crystal	space group	theory	computed bandgap energy [eV]
NaVS₂	R3m	HSE06	1.63
Ba₃Y₂O₅Cl₂	I4/mmm	HSE06	5.18